With DD-RSH-CAM, we obtain for the point defect B$_{i}$ in β-Si$_3$N$_4$ a distance between B and its nearest neighbor N in the +3 charge state of 1.44 Å, a distance between B and its nearest neighbor N in the +2 charge state of 1.51 Å and a distance between B and its nearest neighbor N in the -3 charge state of 1.64 Å.
Calculations on the point defect B$_{C}$ in orthorhombic C1 N4 Si2 (Aea2) with HSE06 yield a distance between B and its nearest neighbor N in the 0 charge state of 1.30 Å, an off-center distance of the B dopant, charge state 0 of 0.11 Å, a distance between B and its nearest neighbor N in the -1 charge state of 1.30 Å and an off-center distance of the B dopant, charge state -1 of 0.10 Å.